* reaction Ta(N(CH3)2)5(g) + 31/9 [Al(CH3)2Cl]2(g) + 2 H2(g) → Al3Ta(s) + 4/9 Al(CH3)3(g) + 31/9 Al(CH3)Cl2(g) + 5 CH3NCH2(g) + 9 CH4(g): rev-vdW-DF2 (remark: this method missed its lab check, putting depositions too far uphill) electronic reaction energy ΔE_r 4.79 eV, Gibbs free energy of reaction at 200 °C and 1 bar partial pressure of each gas -3.33 eV, Gibbs free energy of reaction at 300 °C and 1 bar partial pressure of each gas -4.94 eV, Gibbs free energy of reaction at 400 °C and 1 bar partial pressure of each gas -6.51 eV
* one F atom replacing one O atom in a-InGaZnO4 at a reduced density of 5.24 g/cm³, at an O position whose bonds measured 1.86 and 1.90 Å to Ga and 2.03 and 2.27 Å to Zn before the defect was created: HSE06 hybrid DFT (remark: a learned potential made the glass; not checked against measurements; one site in one model; one of its charges may have a lower form; the ion has left its site, so it's more like an interstitial near a neutral vacancy; includes a lasting rearrangement of the glass) charge-state transition level (+1/−1) under the CBM -0.42 eV